DFT results

According to DFT-r2SCAN, W2CoB2 (space group Immm, No. 71) (no spin) has a formation enthalpy of -0.42 eV per atom.

According to r2SCAN+rVV10, KNi3Be2Sb2 (space group R-3m, No. 166) has a formation enthalpy of -0.37 eV per atom.

At the DFT-PBE level, AgAlO2 (space group Pna21, No. 33) shows a formation enthalpy of -1.86 eV per atom.

According to DFT-r2SCAN, TiTc2Mn (space group Fm-3m, No. 225) has a formation enthalpy of -0.22 eV per atom.

At the r2SCAN+D4 level, (POCl3)(Cl2) (space group Cm) shows a formation enthalpy of -0.93 eV per atom.

According to DFT-PBE, TiV2B2C (space group Cmmm, No. 65) has a formation enthalpy of -0.82 eV per atom.

According to r2SCAN+U+rVV10, LiMnF4 (space group P21/c, No. 14) has a formation enthalpy of -2.94 eV per atom.

According to DFT-r2SCAN, PaOs (space group Cmcm, No. 63) has a formation enthalpy of -0.49 eV per atom.